DFT results

ScMgPdAl (#216) | phonons alone in r2SCAN, at 300 K | electronic mean free path ℓ at T = 300 K calculated with r²SCAN 15.4 nm